Crystal & Space group & Theory & Result \\
\hline
LaBeB$_{3}$O$_{7}$ & Pc, no. 7 & r2SCAN meta-GGA & ρ 4.77 g/cc; formation energy with respect to competing phases -21 meV/atom; cohesive energy of the solid 6.85 eV atom⁻¹ \\
Sr$_{4}$Ti$_{3}$TaO$_{12}$ & Im$\bar{3}$m, no. 229 & r2SCAN meta-GGA & ρ 5.87 g/cc; formation energy with respect to competing phases 2 meV/atom; cohesive energy of the solid 6.57 eV atom⁻¹; DOS at E$_{F}$ 0.20 per eV per atom \\
GdNiO$_{2}$ & C2/m, no. 12 & r2SCAN+U & ρ 6.41 g/cc; formation energy with respect to competing phases 297 meV/atom \\
CrTiO$_{2}$N & Cc, no. 9 & r2SCAN meta-GGA & ρ 4.84 g/cc; formation energy with respect to competing phases 64 meV/atom; cohesive energy of the solid 6.01 eV atom⁻¹ \\
ZnFeOF3 & P21/m & r2SCAN+U & ρ 4.58 g/cc; formation energy with respect to competing phases 92 meV/atom \\
beryllium selenate (BeSeO$_{4}$) & I$\bar{4}$, no. 82 & r2SCAN+rVV10 & ρ 3.38 g/cc; formation energy with respect to competing phases -57 meV/atom; cohesive energy of the solid 4.46 eV atom⁻¹ \\
ZnMnO$_{3}$ & R$\bar{3}$, no. 148 & r2SCAN+U & ρ 5.72 g/cc; formation energy with respect to competing phases 8 meV/atom \\
MgTiNbN$_{3}$ & P6$_{3}$mc, no. 186 & r2SCAN meta-GGA & ρ 5.73 g/cc; formation energy with respect to competing phases 9 meV/atom; cohesive energy of the solid 6.07 eV atom⁻¹; DOS at E$_{F}$ 0.03 per eV per atom \\